Computed values

Within a model fitted to full electron-phonon transport (PBEsol, on bands fitted to HSE06's), wurtzite GaN [P6_3mc, no. 186] (carriers: electrons) is found to have a maximum n-type power factor (direction-averaged, from a model fitted to full matrix elements) of 22 μW/(cm K²). orthorhombic ZnAlAsS [I2_12_12_1, no. 24] (bands: hse06, direction: fastest, kelvin: 300, field: 100, length: 50, height: 0.4) was studied in ensemble Monte Carlo (on r²SCAN's valleys corrected by HSE06, with an input set by hand) (remark: with an input chosen by hand), where its peak electron drift velocity equals 1.45 10⁷ cm/s, its field required for 90% of maximum electron velocity equals 51 kV/cm, its threshold field Eth for peak electron velocity equals 72 kV/cm, its percentage fall in electron velocity from its maximum on doubling the field equals 22 %, its electron drift velocity at 100 kV/cm equals 1.34 10⁷ cm/s and its electron ⟨E⟩ at 100 kV/cm equals 0.334 eV. Within rev-vdW-DF2, tetragonal NaMgSb [P4/nmm, no. 129] is found to have a D_calc of 3.43 g cm⁻³ and a formation energy with respect to competing phases of -110 meV atom⁻¹. Within r²SCAN+rVV10, tetragonal BiAl2Se4 [P4/nnc, no. 126] is found to have an enthalpy of formation of -0.85 eV per atom. Within r²SCAN+rVV10, from the optical spectrum, orthorhombic SrRhAl4 [Pmma, no. 51] is found to have a ħω_p (Drude) of 4.02 eV. Within G0W0 from r²SCAN, tetragonal AgAl3As2Te2 [P-4m2, no. 115] (start: r²SCAN) is found to have a lowest direct r2SCAN+G0W0 bandgap of 2.00 eV and an Eg,dir − Eg (G0W0 on r2SCAN) of 0.10 eV. Within G0W0 with spin-orbit coupling, orthorhombic BiGaO3 [Pcca, no. 54] is found to have a calculated bandgap energy of 3.30 eV. Within r²SCAN0, Ca2GeO4 [Cmcm] is found to have a high-frequency relative permittivity of 2.89, a lowest zone-centre optical mode frequency of -102 cm-1 and a highest Γ-point phonon frequency including LO–TO splitting of 876 cm-1. Within r2SCAN, monoclinic Ca2RuO4 [P2_1/c, no. 14] is found to have a D_calc of 4.63 g cm⁻³, a formation energy with respect to competing phases of 24 meV atom⁻¹, a cohesive energy (E_coh) of 5.50 eV per atom and a DOS(EF) of 0.26 per eV per atom. Zn2TeSe [I-42d] was studied in PBEsol, with HSE06's band energies, where its momentum relaxation time τm for holes equals 31 fs, its mobility of holes in the c direction for tetragonal, trigonal or hexagonal symmetry equals 110 cm²/(V s), its μh (best axis, full matrix elements) equals 110 cm²/(V s), its abs(S) at nh = 10¹⁸ cm⁻³ (same model) equals 430 uV/K, its m*_DOS,h (HSE06 bands) equals 0.56 m₀ and its μe ⊥ c (tetragonal, trigonal or hexagonal) equals 1000 cm²/(V s). Within r2SCAN, trigonal Ba6Pt2Zn [P-31m, no. 162] is found to have an enthalpy of formation of -0.51 eV per atom. Within Boltzmann equation in PET-MAD, on a structure that the potential relaxed and DFT didn't, MgGa2Se4 [I-4] (temperature: 300) is found to have an orientationally averaged κph at room temperature from the BTE with MLIP force constants of 7.35 W/m-K, a κph at room temperature along the most thermally conductive direction, from the BTE using a machine learning potential (MLP) of 9.28 W/m-K, a κL along the lowest-κ direction at room temperature (MLIP, BTE) of 6.39 W/m-K, a lattice thermal conductivity anisotropy ratio κ_max/κ_min at room temperature (BTE, machine-learned potential) of 1.45, an isotropic average of κl at room temperature in the absence of isotopic disorder (MLFF-based Boltzmann transport calculation) of 7.60 W/m-K and a mean ratio of phonon linewidth to phonon frequency at room temperature from the Boltzmann equation with MLIP force constants of 0.80 %. Within HSE06, monazite-type CaSeO4 is found to have a calculated bandgap energy of 5.85 eV. Within r2SCAN, monoclinic Ag5Au5Zn2 [C2/m, no. 12] is found to have a volume per atom of 16.9 Å³/atom. tetragonal CrTiTaO6 [P-42_1m, no. 113] was studied in r²SCAN+U, where its D_calc equals 6.47 g cm⁻³ and its formation energy with respect to competing phases equals -1 meV atom⁻¹. Within r2SCAN, tetragonal ThRu2Ge2 [I4/mmm, no. 139] is found to have a spectral width of the hyperbolic region of 0.00 eV, a CIE 1976 a,b chroma of 3, a CIE 1976 lightness (L*) of 73, an a* value of -1, a color coordinate b* of 3 and a smallest eigenvalue of the plasma frequency tensor of 3.33 eV.